Calculated properties

Crystal & Symmetry & Method & E_f [eV per atom] \\
\hline
Y3Ni4P4 & Immm & r2SCAN & -1.23 \\
Bi24RhSb7S48 & P1 & r²SCAN+rVV10 & -0.38 \\